DFT results

## low-density amorphous InGaZnO4 (4.75 g/cm³), In atom (with a share of the trapped electrons; neighbours O at 2.15, 2.22 and 2.36 Å; nearest metal Zn at 2.72 Å; 3.9 Å from the defect) at interstitial H (charge -1; as a hydroxyl; nearest metals Zn at 2.5 Å, Zn at 2.5 Å, Zn at 3.2 Å, Ga at 3.6 Å and In at 3.6 Å)
LAK on r2SCAN geometries results
remark: such values missed their lab check, which had only other elements; a learned potential made the glass; metals trap two of the electrons, and in HSE06 such forms are almost never as stable as charge +1
quadrupole coupling C_Q of ¹¹⁵In: -358 MHz
field-gradient asymmetry η: 0.50